rev-vdW-DF2 run on H2 on Cp-precovered Rh(111) (1.3 Cp/nm²), 1.57 nm² surface supercell (remark: it may split as it lands) finished: shortest bond from adsorbate H to surface Rh = 1.66 Å, H-H bond length within the adsorbate = 0.97 Å